Computed values

At the r2SCAN+rVV10 level, In<sub>4</sub>GaAs<sub>5</sub> (R3m, No. 160) shows a formation energy of -0.35 eV per atom. At the r2SCAN+U level, Ga<sub>3</sub>CrO<sub>6</sub> (Amm2, No. 38) shows a formation energy of -2.21 eV per atom. At the HSE level, MgZnGa2S5 (P3m1) shows a formation energy of -0.95 eV per atom. At the r²SCAN level, AcFeO<sub>3</sub> (Pm-3m, No. 221) shows a formation energy of -2.78 eV per atom. At the r²SCAN level, MgS (P4/m, No. 83) shows a formation energy of -1.63 eV per atom. In the lab, MgS (Fm-3m) shows a formation enthalpy of -346 kJ/mol, or -1.793 eV/atom (298.15 K). According to r²SCAN, CuMg<sub>4</sub>Zn<sub>12</sub>Be<sub>2</sub>AlTe<sub>20</sub> (P1, No. 1) has a formation energy of -0.62 eV per atom. At the r²SCAN level, Hf2Ta2B2C3 (P-6m2) shows a formation energy of -0.92 eV per atom. At the r²SCAN level, MgHg<sub>2</sub>CdGe<sub>2</sub>Si<sub>2</sub>P<sub>8</sub> (P1, No. 1) shows a formation energy of -0.20 eV per atom. According to r2SCAN+rVV10, Hg3Te2Br2 (I213) has a formation energy of -0.41 eV per atom. According to r2SCAN+rVV10, K4NiPtC4 (P-3m1) has a formation energy of -0.03 eV per atom. According to r²SCAN, Li<sub>15</sub>GdCO<sub>7</sub> (Cm, No. 8) has a formation energy of -1.57 eV per atom. At the r2SCAN+rVV10 level, Ta<sub>8</sub>Nb<sub>8</sub>InSe<sub>6</sub>S (P4mm, No. 99) shows a formation energy of -0.56 eV per atom. According to HSE, GaAlO<sub>3</sub> (C2/c, No. 15) has a formation energy of -2.56 eV per atom. According to HSEsol, AgIn<sub>26</sub>As<sub>26</sub>I (R3m, No. 160) has a formation energy of -0.32 eV per atom. At the r²SCAN level, Ni4P3 (P4/mmm) shows a formation energy of -0.46 eV per atom. According to r²SCAN, Fe4CoZn4 (I4/mmm) has a formation energy of 0.00 eV per atom. At the r²SCAN level, BeSiP<sub>2</sub> (I-42d, No. 122) shows a formation energy of -0.45 eV per atom. At the r2SCAN+D4 level, Ti<sub>4</sub>Sb<sub>7</sub>Se<sub>17</sub> (P1, No. 1) shows a formation energy of -0.65 eV per atom. According to r²SCAN, Hf<sub>4</sub>InBi<sub>2</sub>N<sub>2</sub> (P6<sub>3</sub>/mmc, No. 194) has a formation energy of -0.95 eV per atom. At the r²SCAN level, Ta<sub>3</sub>Nb<sub>4</sub>B<sub>4</sub>C<sub>4</sub> (Immm, No. 71) shows a formation energy of -0.75 eV per atom. At the r²SCAN level, K<sub>2</sub>B<sub>3</sub>N<sub>4</sub>H (P2<sub>1</sub>/c, No. 14) shows a formation energy of -0.95 eV per atom. At the r²SCAN level, Mg2BeGa4Al2Te12 (C2) shows a formation energy of -0.57 eV per atom. At the r2SCAN+U level, Rb<sub>2</sub>Fe<sub>2</sub>SnSi<sub>5</sub>O<sub>16</sub> (P1, No. 1) shows a formation energy of -2.58 eV per atom. According to r²SCAN, Ir<sub>10</sub>Cu<sub>2</sub>Au<sub>16</sub>Be<sub>12</sub>Cd<sub>2</sub>Al<sub>3</sub> (C2/m, No. 12) has a formation energy of -0.42 eV per atom.